Task: estimate the r2SCAN result for Sr2Ir2Si (C2/c).
Answer: field gradient Vzz (Sr) 12.3 ×10²¹ V/m², field gradient's asymmetry (Sr) 0.90, quadrupole coupling size (Sr) 90.7 MHz, highest NQR line (Sr) 14.1 MHz, field gradient Vzz (Si) -3.98 ×10²¹ V/m² and field gradient's asymmetry (Si) 0.68

Q: What does r2SCAN+rVV10 give for C32H36Cl2N4O4Ru (P-1, triclinic)?
A: The field gradient Vzz (Ru) is 17.1 ×10²¹ V/m², the field gradient's asymmetry (Ru) is 0.55, the quadrupole coupling size (Ru) is 190 MHz, the highest NQR line (Ru) is 54.2 MHz, the field gradient Vzz (Cl) is 14.4 ×10²¹ V/m² and the field gradient's asymmetry (Cl) is 0.23.

Q: What does r2SCAN give for La4Ni2In3 (P2/m, monoclinic)?
A: The field gradient Vzz (Ni) is -8.23 ×10²¹ V/m², the field gradient's asymmetry (Ni) is 0.62, the quadrupole coupling size (Ni) is 32.2 MHz and the highest NQR line (Ni) is 17.1 MHz.

Task: estimate the r2SCAN result for BeSnAsP (Cc, monoclinic).
Answer: field gradient Vzz (As) -20.2 ×10²¹ V/m², field gradient's asymmetry (As) 0.40, quadrupole coupling size (As) 152 MHz, highest NQR line (As) 78.0 MHz, field gradient Vzz (P) -8.01 ×10²¹ V/m² and field gradient's asymmetry (P) 0.53

Q: What does r2SCAN give for VWAsP (Pmn2_1, orthorhombic)?
A: The field gradient Vzz (V) is -1.59 ×10²¹ V/m², the field gradient's asymmetry (V) is 0.88, the quadrupole coupling size (V) is 2.00 MHz, the highest NQR line (V) is 0.392 MHz, the field gradient Vzz (W) is 16.0 ×10²¹ V/m² and the field gradient's asymmetry (W) is 0.08.

Q: What does r2SCAN give for CdPd2PtO6 (Cmmm)?
A: The field gradient Vzz (Cd) is -10.6 ×10²¹ V/m² and the field gradient's asymmetry (Cd) is 0.85.

Task: estimate the r2SCAN result for Ac2MgHfO6 (P2_1/c, monoclinic).
Answer: field gradient Vzz (Mg) -0.122 ×10²¹ V/m², field gradient's asymmetry (Mg) 0.93, quadrupole coupling size (Mg) 0.589 MHz, highest NQR line (Mg) 0.158 MHz, field gradient Vzz (Ac) -23.7 ×10²¹ V/m² and field gradient's asymmetry (Ac) 0.26

Task: estimate the r2SCAN result for BaGaAsO (P6_3mc, hexagonal).
Answer: field gradient Vzz (O) 6.40 ×10²¹ V/m², field gradient's asymmetry (O) 0.00, quadrupole coupling size (O) 3.96 MHz and highest NQR line (O) 1.19 MHz